DFT results

Task: estimate the r²SCAN result for trigonal NaTlZrF<sub>6</sub> (space group #163).
Answer: CBM effective mass 1.90 mₑ